First-principles data

Sc2InYN4 in P4mm by WC => hole mass (harmonic mean over directions) 0.366 m_e
Fr2AgBiBr6 in Fm-3m by r2SCAN+D3(BJ)-ATM => hole mass (harmonic mean over directions) 0.387 m_e, highest zone-centre vibration of the computed cell 176.2 cm⁻¹
Ag4Ge2S4TeSe in Cm by r2SCAN+D3(BJ)-ATM (remark: doubtful) => hole mass (harmonic mean over directions) 0.270 m_e
Sr2AuP in Fm-3m by r2SCAN => hole mass (harmonic mean over directions) 0.187 m_e, shear modulus (Hill average) 28.99 GPa, Young's modulus (Hill average) 72.73 GPa, elastic constant C11 111.8 GPa, elastic constant C12 18.06 GPa
LiTaIrAl in F-43m by LDA => hole mass (harmonic mean over directions) 0.249 m_e, shear modulus (Hill average) 109.0 GPa, Young's modulus (Hill average) 276.6 GPa, elastic constant C11 290.6 GPa, elastic constant C12 154.8 GPa
HgZnS2 in Pmc2_1 by LDA => hole mass (harmonic mean over directions) 0.185 m_e
InAl2P2As in Imm2 by MN15-L (remark: doubtful) => hole mass (harmonic mean over directions) 0.518 m_e
Al4P2AsSb in Amm2 by PBEsol => hole mass (harmonic mean over directions) 0.259 m_e, shear modulus (Hill average) 38.96 GPa, Young's modulus (Hill average) 99.12 GPa, Poisson's ratio (Hill average) 0.272, Vickers hardness (empirical estimate) 5.883 GPa
RbLaSe2 in R-3m by LDA => hole mass (harmonic mean over directions) 0.584 m_e
NaIn2GaI4 in P2/m by rev-vdW-DF2 => hole mass (harmonic mean over directions) 0.268 m_e
B4NAs2Bi in I-4 by PBEsol => hole mass (harmonic mean over directions) 0.295 m_e, shear modulus (Hill average) 116.8 GPa, Young's modulus (Hill average) 277.2 GPa, elastic constant C11 266.7 GPa, elastic constant C12 73.56 GPa
GaAl3As3Sb in Cm by PBEsol => hole mass (harmonic mean over directions) 0.179 m_e, shear modulus (Hill average) 37.13 GPa, Young's modulus (Hill average) 93.86 GPa, Poisson's ratio (Hill average) 0.264, Vickers hardness (empirical estimate) 5.606 GPa
CsCuTe in P-6m2 by PBEsol => hole mass (harmonic mean over directions) 0.252 m_e, shear modulus (Hill average) 18.46 GPa, Young's modulus (Hill average) 46.49 GPa, elastic constant C11 74.71 GPa, elastic constant C12 30.98 GPa
Sr2IrH5 in I4mm by PBEsol => hole mass (harmonic mean over directions) 1.139 m_e, shear modulus (Hill average) 29.29 GPa, Young's modulus (Hill average) 72.62 GPa, elastic constant C11 78.49 GPa, elastic constant C12 33.90 GPa
K2HgBr2Cl2 in C2/m by LDA (remark: doubtful) => hole mass (harmonic mean over directions) 1.007 m_e
Y2ZrO5 in Cmcm by r2SCAN+D3(BJ) => hole mass (harmonic mean over directions) 1.344 m_e